formula & symmetry & case & method & remark & result \\
\hline
Pt$_4$Ni$_3$ & R3 & spin-restricted & HSE06 & - & density of states N(E) averaged over approximately E$_F$ ± 0.4 eV 1.127 states/eV per atom; ΔE relative to the ferromagnetic (FM) start 844.8 meV per Ni atom \\
GeHfO3 & R3m & - & r²SCAN & - & harmonic mean of the directional hole effective masses 1.480 mₑ; shear modulus (VRH average) 52.18 GPa; Young's modulus E in the Hill approximation 138.6 GPa; elastic stiffness constant C$_{11}$ 268.6 GPa; elastic stiffness constant C$_{12}$ 145.9 GPa \\
Al$_5$B$_2$P$_2$As$_5$ & R3m & (0001) in-plane biaxial strain of +1% & r²SCAN & - & atomic volume 19.9 Å³ per atom \\
Ba2ScTaO6 & P4/mmm & - & PBEsol & doubtful & harmonic mean of the directional hole effective masses 1.632 mₑ \\